r2SCAN+rVV10 on rev-vdW-DF2 geometries predicts that an ordered monolayer of the thiol C4H10S (R-SH → RS* + H*, R = butyl, H* on a surface anion) on bare monoclinic HfO₂(-111) substrate (remark: not checked against measurements; a small difference, which magnifies errors; at one density or more, protons moved, so the layer isn't quite the equation's product) has a reaction energy per added molecule (on going from 2.29 to 4.58 per nm², negative if favourable) of -1.1 eV.
rev-vdW-DF2//r2SCAN+rVV10 predicts that an inhibitor layer of ethanol (bound by EtOH → C2H5O* + ½ H2) on clean copper (111) surface (1.48 nm² of surface per supercell) (remark: r2SCAN+rVV10 missed its lab check on layers' densities and losses) has a reaction energy per added molecule (from 4 to 4.7 per nm²) of -0.10 eV and a reaction energy per added molecule (from 4.7 to 5.4 per nm²) of 0.19 eV.
optB88-vdW on rev-vdW-DF2 geometries predicts that an ordered monolayer of the thiol C18H38S (R-SH → RS* + H*, R = octadecyl, H* on a surface anion) on bare monoclinic WO₃(001) substrate (remark: not checked against measurements; a small difference, which magnifies errors; at one density or more, protons moved, so the layer isn't quite the equation's product) has a reaction energy per added molecule (on going from 1.84 to 3.69 per nm², negative if favourable) of -3.2 eV.
HSE06-D3(BJ)//r2SCAN+rVV10 gives an inhibitor layer of HCOOH (bound by HCOOH + OH* → CHO2* + H2O) on methylated amorphous SiO2 (a model of SiOCH), with 2.8 Si-CH3 and 1.4 OH per nm² (1.45 nm² cell) (remark: r2SCAN+rVV10 missed its lab check on layers' densities and losses; another form might fill its gaps; one patch of a glass that a learned potential made; the full layer is unfavourable at 200 °C and 100 Pa; the slab may have a lower form) a reaction energy per added molecule (from 0.7 to 1.4 per nm²) of 0.55 eV.
optB88-vdW on rev-vdW-DF2 geometries predicts that an ordered monolayer of the amine C6H7N (R-NH2 → RNH2*, R = phenyl) on bare Co(0001) substrate (remark: not checked against measurements; a small difference, which magnifies errors) has a reaction energy per added molecule (on going from 3.17 to 3.81 per nm², negative if favourable) of -1.0 eV and a reaction energy per added molecule (on going from 3.81 to 4.76 per nm², negative if favourable) of 0.2 eV.
r2SCAN+rVV10 on rev-vdW-DF2 geometries gives an ordered monolayer of the alcohol C12H26O (R-OH → RO* + ½ H2, R = dodecyl) on bare W(110) substrate (remark: not checked against measurements; a small difference, which magnifies errors) a reaction energy per added molecule (on going from 3.54 to 4.04 per nm², negative if favourable) of -2.2 eV and a reaction energy per added molecule (on going from 4.04 to 4.72 per nm², negative if favourable) of -2.3 eV.
ωB97M-V//r2SCAN+rVV10 gives an inhibitor layer of hexanethiol (bound by HexSH + OH* → C6H13S* + H2O) on amorphous Al₂O₃ surface with an OH density of 7.2 nm⁻² (1.11 nm² of surface per supercell) (remark: r2SCAN+rVV10 missed its lab check on layers' densities and losses; one patch of a glass that a learned potential made; the slab has a lower form) a reaction energy per added molecule (from 0 to 0.9 per nm²) of -0.23 eV, a reaction energy per added molecule (from 0.9 to 1.8 per nm²) of -0.12 eV, a reaction energy per added molecule (from 1.8 to 2.7 per nm²) of -0.16 eV, a reaction energy per added molecule (from 2.7 to 3.6 per nm²) of 0.05 eV, a reaction energy per added molecule (from 3.6 to 4.5 per nm²) of -0.28 eV and a reaction energy per added molecule (from 4.5 to 5.4 per nm²) of 0.70 eV.
ωB97M-V//r2SCAN+rVV10 gives an inhibitor layer of butanethiol (bound by BuSH + OH* → C4H9S* + H2O) on hydroxylated m-ZrO₂(-111) surface (4.5 bridging OH/nm²) (1.33 nm² of surface per supercell) (remark: r2SCAN+rVV10 missed its lab check on layers' densities and losses) a reaction energy per added molecule (from 0 to 0.8 per nm²) of -0.40 eV, a reaction energy per added molecule (from 0.8 to 1.5 per nm²) of -0.39 eV, a reaction energy per added molecule (from 1.5 to 2.3 per nm²) of -0.42 eV, a reaction energy per added molecule (from 2.3 to 3 per nm²) of 0.06 eV and a reaction energy per added molecule (from 3 to 3.8 per nm²) of 0.18 eV.
r2SCAN+rVV10 gives an inhibitor layer of 1-hexyne (bound by BuCCH → C6H9* + ½ H2) on bare Mo(110) (1.54 nm² cell) (remark: this method missed its lab check on layers' densities and losses) a reaction energy per added molecule (from 3.9 to 4.6 per nm²) of -2.85 eV, a reaction energy per added molecule (from 4.6 to 5.2 per nm²) of -2.15 eV, a reaction energy per added molecule (from 5.2 to 5.9 per nm²) of -2.22 eV and a reaction energy per added molecule (from 5.9 to 6.5 per nm²) of -0.30 eV.
ωB97M-V//r2SCAN+rVV10 predicts that an inhibitor layer of acetic acid (bound by AcOH + OH* → C2H3O2* + H2O) on amorphous MoO₃ with an OH density of 4.1 nm⁻², as a model of native Mo oxide (1.46 nm² of surface per supercell) (remark: r2SCAN+rVV10 missed its lab check on layers' densities and losses; one patch of a glass that a learned potential made) has a reaction energy per added molecule (from 0 to 0.7 per nm²) of -0.06 eV, a reaction energy per added molecule (from 0.7 to 1.4 per nm²) of -0.14 eV, a reaction energy per added molecule (from 1.4 to 2 per nm²) of 0.42 eV, a reaction energy per added molecule (from 2 to 2.7 per nm²) of 0.30 eV and a reaction energy per added molecule (from 2.7 to 3.4 per nm²) of -0.07 eV.
r2SCAN+rVV10 gives an inhibitor layer of 3-hexyne (bound by hexyne + H* → C6H11*) on amorphous TiO2 with 4.1 OH per nm² (1.46 nm² cell) (remark: this method missed its lab check on layers' densities and losses; one patch of a glass that a learned potential made; sensitive to the site) a reaction energy per added molecule (from 0 to 0.7 per nm²) of -1.95 eV, a reaction energy per added molecule (from 0.7 to 1.4 per nm²) of -1.74 eV, a reaction energy per added molecule (from 1.4 to 2 per nm²) of -1.76 eV, a reaction energy per added molecule (from 2 to 2.7 per nm²) of -1.59 eV and a reaction energy per added molecule (from 2.7 to 3.4 per nm²) of -1.24 eV.
optB88-vdW on rev-vdW-DF2 geometries predicts that an ordered monolayer of the thiol C12H23F3S (R-SH → RS* + ½ H2, R = 12,12,12-trifluorododecyl) on bare Ru(0001) (remark: not checked against measurements; a small difference, which magnifies errors) has a reaction energy per added molecule (on going from 3.17 to 3.97 per nm², negative if favourable) of -3.2 eV and a reaction energy per added molecule (on going from 3.97 to 4.54 per nm², negative if favourable) of -3.7 eV.